Calculated properties

DFT (r2SCAN) predicts that BaPdSi4 (C2/m) has an average partial charge on barium by Bader partitioning of 1.23 e, an average partial charge on palladium by Bader partitioning of -0.78 e and an average partial charge on silicon by Bader partitioning of -0.11 e.
DFT (r2SCAN) predicts that MgNiZn11 (No. 12) has a shear modulus μ of 20.5 GPa, a Young's modulus E of 57.3 GPa, a Poisson ratio (ν) of 0.40, a density of 7.09 g cm⁻³, a modulus of hydrostatic compression of 93.2 GPa and a universal elastic anisotropy (AU) of 4.0.